First-principles data

## CaMnBeP2 in P4/nmm, (105) surface
DFT-r2SCAN results
remark: perhaps lowered by a distortion
surface formation energy: 0.59 J m-2

## SiAs2S5 in P-421m
r2SCAN+rVV10 results
total magnetic moment per atom: 0.00 Bohr magnetons per atom

## iron oxide (Fe9O14) in P21/c
r2SCAN+U results
crystallographic density Dx: 5.18 g/cm3
energy relative to the most stable decomposition products: 41 meV atom⁻¹

## niobium silicide (Nb8Si) in C2/m, compare: mixture
BEEF-vdW results
formation energy calculated with the BEEF-vdW functional: -0.194 eV per atom
standard deviation σ_BEEF of the formation energy E_f: 0.049 eV per atom
ensemble error estimate for the energy with respect to the mixture of competing phases: 6 meV atom⁻¹
fraction of the ensemble in which it is lower in energy than the mixture of competing phases: 6 %

## Y4B3 in P-3m1
DFT-r2SCAN results
volume: 19.1 Å³ per atom

## hafnium zinc silicide (HfZnSi2) in Pmma
DFT-r2SCAN results
total magnetic moment per atom: 0.00 Bohr magnetons per atom

## tantalum silicide (TaSi) in P2/c
DFT-r2SCAN results
total magnetic moment per atom: 0.00 Bohr magnetons per atom

## BaPrZnSbO6 in R3
DFT-r2SCAN results
remark: 4f moments left out
total magnetic moment per atom: 0.00 Bohr magnetons per atom